First-principles data

Hg4S3Se (space group I4/mmm) by PET-MAD-S 1.6 (machine-learned potential) => lowest zone-centre optic mode frequency (negative when imaginary) 40.04 cm-1
NiSn4 (space group I4/mmm, #139), (001) in-plane biaxial strain of -2.4% by MACE-MPA-0 (machine-learned potential) => lowest zone-centre optic mode frequency (negative when imaginary) 33.43 cm-1
Ga2Al2BP5 (space group R3m) by r2SCAN meta-GGA => lowest zone-centre optic mode frequency (negative when imaginary) 69.67 cm-1
Ba2Au (space group P-3m1), +3% shear strain between [11-20] and [0001] by GGA-PBEsol => lowest zone-centre optic mode frequency (negative when imaginary) 60.87 cm-1
SrYPt2Ga2 (space group P-3m1) by MACE-MPA-0 (machine-learned potential) => lowest zone-centre optic mode frequency (negative when imaginary) 58.60 cm-1
IrRhCuSi (space group F-43m) by HSE06 hybrid DFT => lowest zone-centre optic mode frequency (negative when imaginary) 184.2 cm-1
CuZn2AlS4 (space group I-4, #82) by GGA-PBEsol => lowest zone-centre optic mode frequency (negative when imaginary) 88.70 cm-1, relative permittivity ε_r (electronic contribution, averaged over directions) 6.508, polarization-averaged long-wavelength refractive index 2.551
LaMoNAs (space group P4/nmm, #129) by GGA-PBEsol => lowest zone-centre optic mode frequency (negative when imaginary) -101.4 cm-1
ordered LiInS1.5Se0.5 (space group C2, #5) by r2SCAN meta-GGA => lowest zone-centre optic mode frequency (negative when imaginary) 80.41 cm-1
ZnCrF6 (space group R-3, #148), uniaxial strain ε = +1.2% along [0001] by r2SCAN meta-GGA => lowest zone-centre optic mode frequency (negative when imaginary) 125.6 cm-1
Nb3Mn2Pd (space group P4/mmm, #123) by HSE06 hybrid DFT => lowest zone-centre optic mode frequency (negative when imaginary) 74.79 cm-1
L10 CoPt (space group P4/mmm, #123), uniaxial strain ε = +1.2% along [110] by MACE-MPA-0 (machine-learned potential) => lowest zone-centre optic mode frequency (negative when imaginary) 142.3 cm-1
CH5NO2 (space group Pc, #7), under 4 GPa pressure by PET-MAD-S 1.6+D3(BJ) (machine-learned potential) => lowest zone-centre optic mode frequency (negative when imaginary) 63.69 cm-1
LaH2I (space group R-3m, #166), sheared by +4.5% between the [11-20] and [1-100] axes by r2SCAN+D3(BJ) => lowest zone-centre optic mode frequency (negative when imaginary) 34.96 cm-1
BaRaCaWO6 (space group F-43m, #216) by GGA-PBEsol => lowest zone-centre optic mode frequency (negative when imaginary) -64.96 cm-1, relative permittivity ε_r (electronic contribution, averaged over directions) 4.592, polarization-averaged long-wavelength refractive index 2.143, optical anisotropy Δn (n_e − n_o) 0.000
HfZrV2Si2 (space group I4mm) by PET-MAD-S 1.6 (machine-learned potential) => lowest zone-centre optic mode frequency (negative when imaginary) 128.3 cm-1
wolframite NiWO4, (001) in-plane biaxial strain of +1% by GGA-PBEsol (remark: not the ground state) => lowest zone-centre optic mode frequency (negative when imaginary) 96.03 cm-1
Ga (space group R-3m, #166) by PET-OMat-S (machine-learned potential) => lowest zone-centre optic mode frequency (negative when imaginary) 56.67 cm-1
Mg3Rh2PtIn3 (space group P-62m) by GGA-PBEsol => lowest zone-centre optic mode frequency (negative when imaginary) 75.74 cm-1, 300 K lattice-scattering resistivity in the basal plane 15.15 micro-ohm cm, c-axis ρ_e-ph at 300 K 28.25 micro-ohm cm, total EPC strength λ 0.324, electronic mean free path at T = 300 K 9.411 nm
Nb2Pt3 (space group I4/mmm, #139) by GGA-PBEsol => lowest zone-centre optic mode frequency (negative when imaginary) 58.51 cm-1
CuAl2-type Ta2Ni (space group I4/mcm, #140), (001) in-plane biaxial strain of +1.5% by EAM (force field) => lowest zone-centre optic mode frequency (negative when imaginary) 78.89 cm-1
Ba2LaNbO6 (space group R-3), +1.6% biaxial strain in the (0001) plane, other dimensions held by r2SCAN meta-GGA => lowest zone-centre optic mode frequency (negative when imaginary) 52.71 cm-1, relative permittivity ε_r (electronic contribution, averaged over directions) 4.470, polarization-averaged long-wavelength refractive index 2.114, optical anisotropy Δn (n_e − n_o) -0.022
BeAg2TiO4 (space group I-42m, #121) by GGA-PBEsol => lowest zone-centre optic mode frequency (negative when imaginary) -28.27 cm-1, relative permittivity ε_r (electronic contribution, averaged over directions) 5.526, polarization-averaged long-wavelength refractive index 2.351
Zr4GaSiC2 (space group P-6m2, #187) by HSE03 => lowest zone-centre optic mode frequency (negative when imaginary) 76.46 cm-1